Computed values

Within r2SCAN+DMFT on the frontier bands at 600 K, paramagnetic, spinel Ni<sub>2</sub>LiO<sub>4</sub> (bands: r2scan, kelvin: 600) is found to have a paramagnetic gap from DMFT on the frontier bands of 0.0 eV, a long-lived local moment along one axis from paramagnetic DMFT on the frontier bands of 0.4 Bohr magnetons and a single-axis instantaneous local moment (frontier-band DMFT) of 0.71 Bohr magnetons. Within PBEsol+DMFT on the frontier bands at 600 K, paramagnetic, AgHgSe<sub>2</sub>O<sub>8</sub> in No. 2 (kelvin: 600) is found to have a paramagnetic gap from DMFT on the frontier bands of 2.7 eV, a long-lived local moment along one axis from paramagnetic DMFT on the frontier bands of 1 Bohr magnetons and a single-axis instantaneous local moment (frontier-band DMFT) of 1 Bohr magnetons.